DFT results

According to HSE06 hybrid DFT, Ca1 Mg1 O8 Ti4 in Amm2 has an energy of formation of -2.98 eV/atom.
According to HSE06 hybrid DFT, Bi1 Br1 Ca4 Te2 in I4/mmm has a calculated band gap of 1.82 eV.